IrTe6Br3 in R-3c
functional: AMSET without the carriers' screening of phonons (r2SCAN's bands fitted to HSE06's, with spin-orbit coupling)
hole mobility at 600 K (AMSET): 8 cm² V⁻¹ s⁻¹
AMSET power factor S²σ at optimal hole doping at 600 K: 5.7 μW/(cm K²)
AMSET-predicted Seebeck coefficient α at n_h = 10¹⁹ cm⁻³ and T = 600 K: 391 μV K⁻¹
peak p-type ZT at 600 K with an assumed lattice thermal conductivity: 0.28
second-best-axis μ_p at 600 K computed with AMSET: 7 cm² V⁻¹ s⁻¹
polar optical phonon scattering rate of holes in the pure crystal at 600 K: 234.1 per ps

Cu2GaBSe4 in #82, temperature: 300, mass of: Cu, mass: 107.9
functional: Boltzmann equation in r2SCAN, with Cu's mass set to 107.9
wave-like tunneling fraction of the lattice thermal conductivity at 300 K from the Boltzmann transport equation in r2SCAN with the mass of one element altered: 3.00 %
4-phonon to total scattering rate ratio τ_4ph⁻¹/τ_tot⁻¹ for heat-carrying modes with one element's mass rescaled (phonon BTE, r2SCAN, 300 K): 9.0 %
phonon mean free path at 50% cumulative lattice thermal conductivity at 300 K (BTE, r2SCAN, one element's mass changed): 125.2 nm
BTE-calculated LTC along the a axis at 300 K using r2SCAN with one element assigned a different mass: 3.79 W m-1 K-1
κ_l,b (300 K, BTE, r2SCAN, mass substitution on one element): 3.79 W m-1 K-1
c-axis lattice thermal conductivity at 300 K from the Boltzmann transport equation in r2SCAN with the atomic mass of one element altered: 3.93 W m-1 K-1

Hf4PdC3 in P63/mmc
functional: r²SCAN
mean atomic volume: 14.1 A^3/atom

magnesium tetraphosphide in #14
functional: Boltzmann equation in the hybrid HSE06
wave-like tunneling fraction of κ_L at 300 K from the Boltzmann transport equation with HSE06: 2.29 %
HSE06 Boltzmann-transport lattice thermal conductivity anisotropy (highest/lowest direction) at 300 K: 1.53
lattice contribution to the thermal conductivity at 300 K, minimized over direction (Boltzmann equation, HSE06 hybrid functional): 6.05 W m-1 K-1
HSE06-BTE average phonon linewidth normalized by frequency at 300 K: 1.05 %
mean phonon thermal conductivity at 300 K from Boltzmann transport with the HSE06 hybrid functional: 7.74 W m-1 K-1
directionally averaged HSE06 κ_L at 300 K with 20 nm grains: 3 W m-1 K-1

Ga4Bi3As in #215
functional: r2SCAN+rVV10
elastic shear modulus: 28 GPa
Young's modulus E: 70 GPa

BaOsB in #129
functional: vdW-DF3-opt2
net spin moment: 0.00 Bohr magnetons per atom

HgBeTe2 in #122
functional: r²SCAN
phonon thermal conductivity κ_ph in the direction where it is highest, from the Boltzmann equation with r2SCAN at 300 K: 1.71 W m-1 K-1

CaTi3Bi4 in Fmmm
functional: r2SCAN+rVV10
mean atomic volume: 24.0 A^3/atom

La2InGe2 in #127
functional: r2SCAN, from the optical spectrum
ω_p,intra: 3.13 eV

Lu3Ir7B2 in R-3m
functional: r²SCAN
net spin moment: 0.00 Bohr magnetons per atom

HgGeTe in #156
functional: r2SCAN+rVV10
volumetric mass density: 8.21 g cm⁻³
decomposition energy (negative if stable): 131 meV atom⁻¹
cohesive energy of the solid: 2.41 eV atom⁻¹
DOS at the Fermi level: 0.21 per eV per atom

PdPtTe3 in #166
functional: r2SCAN+rVV10, harmonic
one-dimensional root-mean-square displacement of tellurium at 298 K from dispersion-corrected r2SCAN: 0.0865 Å

Ti4V3 in #11
functional: r²SCAN
net spin moment: 0.00 Bohr magnetons per atom

Al2BiSb in I-42d
functional: r2SCAN+rVV10
E_form: -0.10 eV atom⁻¹

NdCoAl4(001) surface in #51, spin-paired calculation
functional: r²SCAN
surface formation energy: 1.29 J/m²

Ni19Ge12 in #5
functional: r²SCAN
avg. imaginary dielectric constant from band-to-band transitions (800–2500 nm): 38.8
average C_abs/V of a small sphere in water (λ = 700–1350 nm): 5.3 μm² per μm³
average C_abs/V of a small sphere in water (λ = 400–700 nm): 21.2 μm² per μm³